First-principles data

According to mBEEF, CAl4F6O [R3m] has a harmonic mean of the directional hole effective masses of 1.102 m_e.

Experiment gives Fe3Pt (ordered fcc, Pm-3m) an ordered moment of 2.7 μB (for Fe). At the WC level, the Fe-Pt compound Fe3Pt [P2/m] shows a DOS near EF (about ±0.2 eV) of 0.794 states/eV per atom, an average band velocity magnitude at EF of 3.436 10⁵ m/s, a spin polarization ratio near the Fermi energy of -43.37 % and a largest atomic spin magnetic moment of 2.721 Bohr magnetons.